First-principles data

| Formula | Case | Method | Remark | Reaction energy with products at infinite separation [eV] | Reaction energy to the adsorbed products, before desorption [eV] |
|---|---|---|---|---|---|
| hydroxylated monoclinic ZrO2(-111) with 4.5 bridging OH/nm² | reaction O-H* + (O)2Zr(NMe2)2* → (O)3Zr(NMe2)* + HNMe2 (later ligand exchange; following O-H* + Zr(NMe2)4 → O-Zr(NMe2)3* + HNMe2 and then O-H* + O-Zr(NMe2)3* → (O)2Zr(NMe2)2* + HNMe2; the grafted Zr is bonded to four O of the surface), 1.33 nm² cell | RPBE//r2SCAN+rVV10 | not checked against measurements; may be largely strain; the initial surface has a lower form | 0.57 | -0.34 |